Simulation summary

A native nitrogen interstitial next to substitutional germanium on the gallium site (Nᵢ–Ge_Ga) in hexagonal GaN (charge 0, Cs symmetry) was studied in PBEsol at r2SCAN's lattice, where its N–N bond length at the defect equals 1.421 Å.